Simulation summary

| crystal | symmetry | functional | atomic volume [A^3/atom] |
|---|---|---|---|
| Ti4ZnC2S | No. 187 | DFT (r2SCAN) | 13.1 |
| MnRh5Cu2 | No. 139 | DFT (r2SCAN) | 13.2 |
| Cs2HgPdF6 | No. 139 | DFT (r2SCAN) | 19.3 |
| ZnPtAsO6 | No. 163 | DFT (r2SCAN) | 10.5 |
| Ca2FeO4 | I41/acd | r²SCAN+U | 11.9 |
| Zr4InSiC2 | P-6m2 | DFT (r2SCAN) | 17.3 |
| Mg4RhCu | No. 123 | DFT (r2SCAN) | 17.1 |
| Cs2K2HgSb2 | No. 166 | r²SCAN+rVV10 | 48.8 |